According to r²SCAN, a sheet of Bi2OS2 has an a-axis lattice constant of 3.950 angstrom and an out-of-plane distance between the outermost atoms of 11.04 angstrom.
At the PET-OMat-S (machine-learned potential) level, Cd substituting for Al (site 2 of 3) in NbTaAl6 in Cmmm (1 in 24) shows a ΔE_sub of 1.13 eV.